DFT results

compound; symmetry; case; functional; remark; result; experiment
(111) Ga6MnLa2 surface; Fm-3m; 5.1 Å slab; PW91; -; magnetic moment 0.3 μB/atom; -
Nb2LiNaN4; P2/m; -; DFT (PBEsol); -; enthalpy of mixing ΔH_mix from the R-3m end members NaNbN2 and LiNbN2 24.33 meV atom⁻¹; -
NaSbTe2; R-3m; neutral Te self-interstitial (Te_i), 28-atom supercell; DFT (PBEsol); -; maximum host-atom displacement 1.135 angstrom; -
Hf2TeSe3; P3m1; -; PBE+D3(BJ); -; density of states N(E) averaged over approximately E_F ± 0.4 eV 0.182 states/eV per atom; -
4H-Ag; P63/mmc; (0001) surface, 7.0 Å film; PW91; -; specific surface energy 0.9 J/m²; Ag (Fm-3m): mean surface energy 1.14 J/m²
Zn2MgO3; P3m1; substitutional Cu on the Zn site (Cu_Zn) (site 1 of 4), site fraction 1/12; DFT (PBEsol); -; "cell length a 3.256 angstrom; unit-cell parameter c 15.47 angstrom; mean dopant–neighbour distance over the 4 closest atoms 1.979 angstrom; relative change in mean atomic volume -0.195 %"; -
(11-20) CrMo3N4 surface; P-6m2; 5.6 Å slab; DFT (PBEsol); doubtful; density of states N(E) averaged over approximately E_F ± 0.2 eV 0.605 states/eV per atom; -
trigonal NbLiO3; -; substitutional Pb on the Li site (Pb_Li), site fraction 1/8; DFT (PBE); -; substitution energy E_sub 4.4 eV; -